Simulation summary

Task: estimate the DFT-PBEsol result for GaMo2TiC2 [#194].
Answer: stiffness matrix element C33 394.2 GPa, stiffness matrix element C44 164.7 GPa, VRH Poisson's ratio 0.255, vL (polycrystal) 7.419 km/s, transverse wave speed cT in a polycrystalline solid 4.257 km/s and Debye temperature ΘD from the average sound velocity 618.2 K

Task: estimate the vdW-DF-cx result for HfTeH2 [#160].
Answer: stiffness matrix element C33 213.7 GPa, stiffness matrix element C44 40.50 GPa, VRH Poisson's ratio 0.241, vL (polycrystal) 4.372 km/s, transverse wave speed cT in a polycrystalline solid 2.554 km/s and Debye temperature ΘD from the average sound velocity 353.0 K

Task: estimate the DFT-PBEsol result for Ag3CaSi2 [#191].
Answer: stiffness matrix element C33 164.9 GPa, stiffness matrix element C44 26.56 GPa, isotropically averaged Drude plasma energy 5.546 eV, free-carrier plasma energy in the ab plane 5.353 eV, c-axis unscreened plasma energy 5.915 eV and direction-averaged ρλ 12.04 10⁻¹⁶ Ω m²

Task: estimate the SG4 result for Ba2AsI [#166].
Answer: stiffness matrix element C33 36.04 GPa, stiffness matrix element C44 16.75 GPa, VRH Poisson's ratio 0.269, vL (polycrystal) 3.016 km/s, transverse wave speed cT in a polycrystalline solid 1.696 km/s and Debye temperature ΘD from the average sound velocity 164.0 K

Q: What does DFT-PBEsol give for Cs2AsOF5 [#107]?
A: The stiffness matrix element C33 is 24.85 GPa, the stiffness matrix element C44 is 6.53 GPa, the VRH Poisson's ratio is 0.334, the vL (polycrystal) is 2.474 km/s, the transverse wave speed cT in a polycrystalline solid is 1.235 km/s and the Debye temperature ΘD from the average sound velocity is 151.4 K.

Task: estimate the DFT-PBEsol result for TiAg2In4 [P4/mmm].
Answer: stiffness matrix element C33 123.0 GPa, stiffness matrix element C44 38.37 GPa, VRH Poisson's ratio 0.317, vL (polycrystal) 3.924 km/s, transverse wave speed cT in a polycrystalline solid 2.031 km/s and Debye temperature ΘD from the average sound velocity 246.8 K

Q: What does SG4 give for Ru3MoGe2 [#123]?
A: The stiffness matrix element C33 is 401.0 GPa, the stiffness matrix element C44 is 104.7 GPa, the VRH Poisson's ratio is 0.313, the vL (polycrystal) is 6.202 km/s, the transverse wave speed cT in a polycrystalline solid is 3.238 km/s and the Debye temperature ΘD from the average sound velocity is 450.5 K.

Q: What does DFT-PBEsol give for LaIr3Zn2 [P6/mmm]?
A: The stiffness matrix element C33 is 321.9 GPa, the stiffness matrix element C44 is 75.42 GPa, the isotropically averaged Drude plasma energy is 4.426 eV, the free-carrier plasma energy in the ab plane is 3.466 eV, the c-axis unscreened plasma energy is 5.893 eV and the direction-averaged ρλ is 11.43 10⁻¹⁶ Ω m².